formula; case; theory; length of the O–H bond to the most positive H atom [angstrom]; vibrational ZPE [kJ mol⁻¹]; CN_Mg
[Mg(C10H12N2O8)(H2O)]²⁻ dianion in the aqueous phase; "distorted octahedral, singlet, ligand bound by 2 amine N and 3 carboxyl O; ligand, in any protonation state: ethylenediaminetetraacetate"; B3LYP-D4/C-PCM with no outer waters; 0.969; 689.6; 6